1. La1 N2 Rh2 Sr1 (P-4m2), neutral N_i, 24 atoms per supercell, pure elements as reference: vdW-DF-cx (remark: doubtful: it includes the strain energy of another functional's geometry) ΔEf 0.36 eV
2. ordered In0.875Ga0.125P0.5As0.5 (R3m), neutral V_P (site 1 of 4), 48-atom host supercell: r2SCAN largest atomic spin magnetic moment 0.086 Bohr magnetons
3. CaRuRhC2 (I-4m2), Mn substituting for Ru, 1 in 5: r2SCAN ΔE_sub -0.07 eV
4. Ag1 Au1 Sn2 (010) surface (P2_1/m), 6.5 Å slab: sX-LDA (remark: doubtful) DOS near EF (about ±0.2 eV) 0.322 states/eV per atom
5. HgHI (P1), sheet, 2 layers: HSEsol E_vac − E_CBM 4.21 eV
6. MnRhTe, (110) film, about 11 Å thick (on the ordered crystal's own axes), with Cd for the outermost Mn: optB88-vdW net magnetic moment μ 0.75 Bohr magnetons per atom
7. Au1 La2 Li1 O2 Se2 (P-4m2), neutral Se_Au, 32 atoms per supercell, pure elements as reference: r2SCAN ΔEf 1.40 eV
8. Ag1 Sr8 (001) surface (I4/mmm), 4.4 Å slab: HSE06 work function Φ 2.56 eV
9. Se7 Si1 W4 (Cm), long dopant–dopant distance: PET-OMat-S (machine-learned potential) (remark: doubtful: it includes the strain energy of another functional's geometry) energy change ΔE on forming the pair from isolated defects -0.127 eV
10. La3Cu4P4O2 (I4/mmm), (101) surface, 3.9 Å film: PBEsol DOS near EF (about ±0.2 eV) 0.261 states/eV per atom
11. In2 Ir1 O6 (001) surface (Pnnm), 13.1 Å slab: LDA DOS near EF (about ±0.2 eV) 0.548 states/eV per atom
12. Pb3 S4 Sn1 (010) surface (P2_1/m), 10.3 Å slab: HSEsol calculated smallest valence-to-conduction band gap at the same k-point 1.468 eV
13. Cd2SSe (Pmmn): PET-OMAD-S (machine-learned potential) volume per atom 21.0 Å3/atom
14. Lu2Pt (Pnma), (010) surface, 9.2 Å film: r2SCAN DOS near EF (about ±0.2 eV) 0.833 states/eV per atom
15. Ca1 Sn1 Zn1 (F-43m), Ga_Sn, 1 in every 8 substituted: r2SCAN ΔE_sub 0.68 eV
16. Co1 Cu5 Ni2 (11-20) surface (R3m), 6.2 Å slab: PBEsol net magnetic moment μ 0.36 Bohr magnetons per atom